DFT results

compound & symmetry & method & bulk modulus [GPa] \\
\hline
NiBaGe2 & R-3m & MACE-MPA-0 (machine-learned potential) & 62 \\
MnMoV2 & Pmma & HSE06 hybrid DFT & 255 \\
Pb7SnRu & P-6 & r2SCAN meta-GGA & 46 \\
Cu4Zn2SnGeSe8 & C2 & MACE-MPA-0 (machine-learned potential) & 56 \\
Pt2SnS2Se4 & C2/m & rVV10 & 45 \\
VTiGe & Pnma & PET-MAD-S 1.6 (machine-learned potential) & 142 \\
Ga2AgLa & Cmcm & HSE06 hybrid DFT & 67 \\
Co4WTi5 & P4/mmm & EAM (force field) & 143 \\
TaHf2Ca3N6 & C2/m & PET-OMat-S (machine-learned potential) & 176 \\
WMo7Ta & Imm2 & EAM (force field) & 267 \\
TiWNb2O8 & Cmmm & PET-OMAD-S (machine-learned potential) & 244 \\
Y3PSbAs & C2/m & PET-OMAD-S (machine-learned potential) & 75 \\